DFT results

With PBE+D3(BJ), we obtain for orthorhombic ZrGeTe4 [Cmc21] (+0.75% shear strain between [100] and [001]) a ΔE vs. the undeformed cell of 0.094 meV/atom and a τ of 0.155 GPa. Calculations on orthorhombic MnFeNi2 [Pmmm] (+0.75% biaxial strain in the (010) plane) with MEAM (force field) yield a ΔE vs. the undeformed cell of 0.825 meV/atom and an average in-plane stress (tensile positive) of 1.511 GPa. With Buckingham (force field), we obtain for anatase titanium dioxide [I41/amd] (+1.5% biaxial strain in the (100) plane) a ΔE vs. the undeformed cell of 5.932 meV/atom and an average in-plane stress (tensile positive) of 5.377 GPa. With GGA-PBEsol, we obtain for cubic aluminium fluoride (AlF3) [Pm-3m] (-1.5% uniaxial strain along [001]) a ΔE vs. the undeformed cell of 2.999 meV/atom and a σ_uniaxial (tensile > 0) of -4.891 GPa. Calculations on high quartz (silica) (+1% biaxial strain in the (10-10) plane) with GGA-PBEsol yield a ΔE vs. the undeformed cell of 1.656 meV/atom and an average in-plane stress (tensile positive) of 2.062 GPa. With rigid-ion Morse (force field), we obtain for monoclinic TiSi2O6 [C2] (-1.6% biaxial strain in the (001) plane) a ΔE vs. the undeformed cell of 1.587 meV/atom and an average in-plane stress (tensile positive) of -1.141 GPa. With PET-OMAD-S (machine-learned potential), we obtain for rhombohedral ordered Ge0.125Si0.875 [R3] (-0.5% biaxial strain in the (0001) plane) a ΔE vs. the undeformed cell of 0.370 meV/atom and an average in-plane stress (tensile positive) of -0.612 GPa. With GGA-PBE, we obtain for orthorhombic TiWO5 [Pmn21] (-1.2% biaxial strain in the (001) plane) a ΔE vs. the undeformed cell of 3.342 meV/atom and an average in-plane stress (tensile positive) of -3.111 GPa. Calculations on orthorhombic ordered W0.5Mo0.5N [Pmma] (-1.2% biaxial strain in the (010) plane) with PET-OMat-S (machine-learned potential) yield a ΔE vs. the undeformed cell of 5.976 meV/atom and an average in-plane stress (tensile positive) of -7.999 GPa. With PET-OMat-S (machine-learned potential), we obtain for monoclinic Ag2Cu3NiSn2 [Pm] (-2.4% biaxial strain in the (001) plane) a ΔE vs. the undeformed cell of 3.777 meV/atom and an average in-plane stress (tensile positive) of -1.516 GPa. With PET-MAD-S 1.6 (machine-learned potential), we obtain for monoclinic ordered In0.25Ga0.25Al0.5P [Pm] (+6.75% shear strain between [001] and [100]) a ΔE vs. the undeformed cell of 11.39 meV/atom and a τ of 2.463 GPa. Calculations on monoclinic YScTa2O8 [P2] (+1% uniaxial strain along [010]) with r²SCAN (remark: doubtful: it includes the strain energy of another functional's geometry) yield a ΔE vs. the undeformed cell of -0.263 meV/atom.